Formula; System; Functional; Result
gas-phase reaction Si(OCH3)3(CH2CH2CH3) + Si(OH)2(OSiH3)2 → Si(OCH3)2(CH2CH2CH3)(OSi(OH)(OSiH3)2) + CH3OH; "second reactant: a molecular model of a geminal silanol; surface modeled: silica"; ωB97X-D3(BJ); "r(Si–O) of the reacting bond in the first reactant 1.64 angstrom; MBO of the reacting Si–O bond in reactant 1 1.21; q(Si) (Hirshfeld, reactant 1) 0.51 e; internuclear distance of the reacting H–O bond in the second reactant 0.96 angstrom; Mayer bond order of the reacting H-O bond in the second reactant 0.93"
gaseous Si(OMe)3(StBu); -; PBE0-D3(BJ); "d_Si-O (central atom-ligand bond) 1.627 angstrom; d_Si-S (central atom-ligand bond) 2.113 angstrom; IAO atomic charge at the Si centre 1.57 e; Bader charge of the central Si atom 3.15 e"
the first transition state in the aqueous cleavage of the Si-O bond of Si(OH)3-OSi(OH)3 (a cluster model of SiO2) by water (helped by acetic acid); "3 further explicit waters, etchant at 1 mol/L, associative path; at this point: Si-O forms and 2 H transfers"; B3LYP-D4/C-PCM; "Si–O(leaving group) distance 1.742 angstrom; unsigned wavenumber of the imaginary mode 471 cm^-1; forming Si–O bond distance 1.809 angstrom; angle between the forming bond and the leaving-group bond 176 degrees"
gaseous Si(OH); -; PBE0-D3(BJ); "d_Si-O (central atom-ligand bond) 1.650 angstrom; IAO atomic charge at the Si centre 0.40 e; Bader charge of the central Si atom 0.83 e"
third transition state in the aqueous cleavage of the Si-O bond of Si(OSiH3)2(NH2)-OSiH3 (a cluster model of silicon oxynitride) by HF with H3O⁺; "3 further explicit waters, etchant at 1 mol/L, its parts already together, associative path; at this point: H transfer"; B3LYP-D4/C-PCM; "Si–O(leaving group) distance 1.806 angstrom; unsigned wavenumber of the imaginary mode 344 cm^-1"
the first intermediate in the aqueous cleavage of the Si-O bond of Si(OH)2F-OSiH3 (a cluster model of SiO2) by HF with H3PO4; "3 further explicit waters, etchant at 1 mol/L, its parts already together, associative path; at this point: adduct"; B3LYP-D4/C-PCM; Si–O(leaving group) distance 1.648 angstrom
second transition state in the aqueous cleavage of the Si-O bond of Si(OSiH3)2(NH2)-OSiH3 (a cluster model of silicon oxynitride) by acid hydrolysis with H3O⁺; "3 further explicit waters, etchant at 1 mol/L, associative path; at this point: H transfer"; B3LYP-D4/C-PCM; "Si–O(leaving group) distance 1.645 angstrom; unsigned wavenumber of the imaginary mode 534 cm^-1"
TS1 for aqueous HF-assisted Si–O hydrolysis of the SiO2 model cluster Si(OH)2F-OSiH3; "3 further explicit waters, etchant at 1 mol/L, associative path; at this point: Si-O forms and H transfer"; B3LYP-D4/C-PCM; "Si–O(leaving group) distance 1.651 angstrom; unsigned wavenumber of the imaginary mode 546 cm^-1; forming Si–O bond distance 1.948 angstrom; angle between the forming bond and the leaving-group bond 84 degrees"
the first transition state in the aqueous cleavage of the Si-O bond of Si(OH)3-OB(OH)3⁻ (a cluster model of borosilicate glass) by HF with H3O⁺; "3 further explicit waters, etchant at 1 mol/L, its parts already together, associative path; at this point: Si-F forms"; B3LYP-D4/C-PCM; "Si–O(leaving group) distance 1.614 angstrom; unsigned wavenumber of the imaginary mode 150 cm^-1; forming Si–F bond distance 2.063 angstrom; angle between the forming bond and the leaving-group bond 87 degrees"
the third transition state in the aqueous cleavage of the Si-O bond of Si(OH)3-OSi(OH)3 (a cluster model of SiO2) by water (helped by H2SO4); "3 further explicit waters, etchant at 1 mol/L, its parts already together, associative path; at this point: Si-O breaks and H transfer"; B3LYP-D4/C-PCM; "Si–O(leaving group) distance 2.254 angstrom; unsigned wavenumber of the imaginary mode 146 cm^-1"
second transition state in the aqueous cleavage of the Si-O bond of Si(OSiH3)2(CH3)-OSiH3 (a cluster model of a low-k organosilicate) by HF with HCl; "3 further explicit waters, etchant at 1 mol/L, its parts already together, associative path; at this point: Si-O breaks"; B3LYP-D4/C-PCM; "Si–O(leaving group) distance 2.264 angstrom; unsigned wavenumber of the imaginary mode 68 cm^-1"
intermediate in the aqueous cleavage of the Si-O bond of Si(OH)3-OHf(OH)3 (a cluster model of a silicate of Hf) by H3PO4; "3 further explicit waters, etchant at 1 mol/L, associative path; at this point: adduct"; B3LYP-D4/C-PCM; Si–O(leaving group) distance 1.825 angstrom
the transition state of the gas-phase ligand exchange Si(OCH3)4 + Si2H6 → SiH(OCH3)3 + CH3OSiH2SiH3; singlet path; ωB97X-D3(BJ); "length of the breaking Si–O bond 1.74 angstrom; MBO of the breaking Si–O bond 0.77; length of the breaking Si–H bond 1.62 angstrom; MBO of the breaking Si–H bond 0.57; forming Si–H bond length 1.76 angstrom; forming-bond Si-H Mayer BO 0.33"
first transition state in the aqueous cleavage of the Si-O bond of Si(NH2)3-OSiH3 (a cluster model of silicon oxynitride) by H3PO4; "3 further explicit waters, etchant at 1 mol/L, associative path; at this point: Si-O forms"; B3LYP-D4/C-PCM; "Si–O(leaving group) distance 1.660 angstrom; unsigned wavenumber of the imaginary mode 98 cm^-1; forming Si–O bond distance 2.373 angstrom; angle between the forming bond and the leaving-group bond 177 degrees"
first activated complex formed as HCl splits the silicon–oxygen bond of Si(OSiH3)(OH)2-OSiH3 (a cluster mimicking SiO2) in aqueous solution; "3 further explicit waters, etchant at 1 mol/L, its parts already together, associative path; at this point: Si-Cl forms and 2 H transfers"; B3LYP-D4/C-PCM; "Si–O(leaving group) distance 1.831 angstrom; unsigned wavenumber of the imaginary mode 294 cm^-1; forming Si–Cl bond distance 2.329 angstrom; angle between the forming bond and the leaving-group bond 178 degrees"
second intermediate (Int2) for HF2⁻ attack on SiF3-OSi(OH)3 (a cluster representing SiO2) leading to Si–O bond rupture in water; "3 further explicit waters, etchant at 1 mol/L, associative path; at this point: adduct"; B3LYP-D4/C-PCM; Si–O(leaving group) distance 1.740 angstrom
the third transition state in the aqueous cleavage of the Si-O bond of Si(CH2SiH3)(OH)2-OSiH3 (a cluster model of a low-k film or a silane's monolayer) by HF2⁻; "3 further explicit waters, etchant at 1 mol/L, associative path; at this point: Si-O breaks and H transfer"; B3LYP-D4/C-PCM; "Si–O(leaving group) distance 2.319 angstrom; unsigned wavenumber of the imaginary mode 122 cm^-1"
fourth transition state in the aqueous cleavage of the Si-O bond of SiF3-OB(OH)2 (a cluster model of borosilicate glass) by H3PO4; "3 further explicit waters, etchant at 1 mol/L, associative path; at this point: H transfer"; B3LYP-D4/C-PCM; "Si–O(leaving group) distance 2.008 angstrom; unsigned wavenumber of the imaginary mode 476 cm^-1"
the gas-phase protolysis SiBr4 + HCOOH → SiBr3OCHO + HBr; -; ωB97X-D3(BJ); "length of the newly formed Si–O bond in the first product 1.66 angstrom; Mayer bond order of the first product's new silicon–oxygen bond 1.17; Hirshfeld charge of Si in the first product 0.34 e; length of the newly formed H–Br bond in the second product 1.42 angstrom; Mayer bond order of the new H-Br bond in the second product 0.99"
the second intermediate in the aqueous cleavage of the Si-O bond of SiH3-OSiH3 (a cluster model of hydrogen silsesquioxane) by HF with H3O⁺; "3 further explicit waters, etchant at 1 mol/L, its parts already together, associative path; at this point: adduct"; B3LYP-D4/C-PCM; "Si–O(leaving group) distance 2.337 angstrom; internuclear separation R(Si–F) of the new bond 1.688 angstrom; angle between the newly bound group and the leaving group at the reaction center 178 degrees"
gas-phase reaction Si(CH3)3(OCH3) + Si(OOH)(OSiH3)3 → Si(CH3)3(OOSi(OSiH3)3) + CH3OH; "second reactant: a molecular model of a hydroperoxide; surface modeled: silica"; ωB97X-D3(BJ); "r(Si–O) of the reacting bond in the first reactant 1.66 angstrom; MBO of the reacting Si–O bond in reactant 1 1.12; q(Si) (Hirshfeld, reactant 1) 0.43 e; internuclear distance of the reacting H–O bond in the second reactant 0.97 angstrom; Mayer bond order of the reacting H-O bond in the second reactant 0.96"
third transition state in the aqueous cleavage of the Si-O bond of Si(OSiH3)2(OH)-OSiH3 (a cluster model of SiO2) by HF2⁻ with NH4⁺; "3 further explicit waters, etchant at 1 mol/L, its parts already together, associative path; at this point: Si-O breaks"; B3LYP-D4/C-PCM; "Si–O(leaving group) distance 2.217 angstrom; unsigned wavenumber of the imaginary mode 101 cm^-1"
the first intermediate in the aqueous cleavage of the Si-O bond of Si(OH)2F-OSi(OH)3 (a cluster model of SiO2) by HF with HCl; "3 further explicit waters, etchant at 1 mol/L, its parts already together, associative path; at this point: adduct"; B3LYP-D4/C-PCM; Si–O(leaving group) distance 1.663 angstrom
aqueous SiH(OH)2-OSiH3; before any attack on the bond shown by the dash; B3LYP-D4/C-PCM; Si–O(leaving group) distance 1.625 angstrom
the intermediate in the aqueous cleavage of the Si-O bond of Si(OSiH3)2(OH)-OSiH3 (a cluster model of SiO2) by H3PO4; "3 further explicit waters, etchant at 1 mol/L, associative path; at this point: adduct"; B3LYP-D4/C-PCM; Si–O(leaving group) distance 1.994 angstrom
intermediate in the aqueous cleavage of the Si-O bond of Si(OH)-O at a corner of the cage Si4O6, whose other corners bear H (a cluster model of SiO2) by HF2⁻; "3 further explicit waters, etchant at 1 mol/L, associative path; at this point: adduct"; B3LYP-D4/C-PCM; "Si–O(leaving group) distance 1.854 angstrom; internuclear separation R(Si–F) of the new bond 1.688 angstrom; angle between the newly bound group and the leaving group at the reaction center 174 degrees"
SiH3-OSiH3 (solvent: water); unreacted, with the bond to be attacked shown as a dash; B3LYP-D4/C-PCM; Si–O(leaving group) distance 1.645 angstrom
the second transition state in the aqueous cleavage of the Si-O bond of Si(OSiH3)(OH)2-OSiH3 (a cluster model of SiO2) by HF2⁻ with NH4⁺; "3 further explicit waters, etchant at 1 mol/L, its parts already together, associative path; at this point: H transfer"; B3LYP-D4/C-PCM; "Si–O(leaving group) distance 1.841 angstrom; unsigned wavenumber of the imaginary mode 109 cm^-1"
the third transition state in the aqueous cleavage of the Si-O bond of Si(OSiH3)2F-OSiH3 (a cluster model of SiO2) by HF2⁻; "3 further explicit waters, etchant at 1 mol/L, associative path; at this point: Si-O breaks"; B3LYP-D4/C-PCM; "Si–O(leaving group) distance 2.713 angstrom; unsigned wavenumber of the imaginary mode 52 cm^-1"
first transition state in the aqueous cleavage of the Si-O bond of Si(OH)3-OB(OH)3⁻ (a cluster model of borosilicate glass) by H3PO4; "3 further explicit waters, etchant at 1 mol/L, associative path; at this point: Si-O forms"; B3LYP-D4/C-PCM; "Si–O(leaving group) distance 1.645 angstrom; unsigned wavenumber of the imaginary mode 145 cm^-1; forming Si–O bond distance 2.198 angstrom; angle between the forming bond and the leaving-group bond 85 degrees"
fourth transition state in the aqueous cleavage of the Si-O bond of SiF3-OH by H3PO4; "3 further explicit waters, etchant at 1 mol/L, associative path; at this point: Si-O breaks"; B3LYP-D4/C-PCM; "Si–O(leaving group) distance 3.094 angstrom; unsigned wavenumber of the imaginary mode 61 cm^-1"
first transition state in the aqueous cleavage of the Si-O bond of Si(OSiH3)(OH)2-OSiH3 (a cluster model of SiO2) by H2O2 (keeping its O-O bond); "3 further explicit waters, etchant at 1 mol/L, associative path; at this point: Si-O forms and H transfer"; B3LYP-D4/C-PCM; "Si–O(leaving group) distance 1.683 angstrom; unsigned wavenumber of the imaginary mode 425 cm^-1; forming Si–O bond distance 1.948 angstrom; angle between the forming bond and the leaving-group bond 86 degrees"